Within r2SCAN+rVV10, CuZn2AlTe4 (I-42m) is found to have a shear modulus of 26 GPa and a Young's modulus of 68 GPa.
CuFeO3 (Pnma) was studied in r2SCAN+U, where its shear modulus equals 68 GPa and its Young's modulus equals 181 GPa.
Measurements on Bi2O3 (β (tetragonal)) find a Young's modulus of 90 GPa (490 nm film on fused quartz, (021) oriented, nanoindentation). HP-Bi2O3 (P31c) was studied in DFT-r2SCAN, where its shear modulus equals 33 GPa and its Young's modulus equals 78 GPa.
BSe (Cmc21) was studied in r2SCAN+D4, where its shear modulus equals 33 GPa and its Young's modulus equals 78 GPa.
Within r2SCAN+rVV10, tetragonal Na3SbS4 is found to have a shear modulus of 11 GPa and a Young's modulus of 28 GPa.
Within DFT-r2SCAN, LiScNbAl (F-43m) is found to have a shear modulus of 36 GPa and a Young's modulus of 94 GPa.
Within DFT-r2SCAN, BaHf12Se8 (P4/mmm) is found to have a shear modulus of 30 GPa and a Young's modulus of 75 GPa.
SnMo6Se8 (R-3) was studied in DFT-r2SCAN, where its shear modulus equals 23 GPa and its Young's modulus equals 62 GPa.